rutile SnO2 (P42/mnm), P on Sn's site, charge +1; r2SCAN + T-matrix (remark: not checked against measurements; the defect's scattering is probably a little low; a charged defect's resonance can depend on the cell's size); ν$_{res}$, lowest resonant scattering frequency of phonons, sharp or broad, from phase shifts 4.6 THz
zinc-blende BP (F-43m), interstitial N, charge -1; PBEsol (partly with r2SCAN force constants) + T-matrix (remark: not checked against measurements; from a small supercell, whose images affect the defect strongly; rough, as an atom is too loosely held to be harmonic); ν$_{res}$, lowest resonant scattering frequency of phonons, sharp or broad, from phase shifts 2.1 THz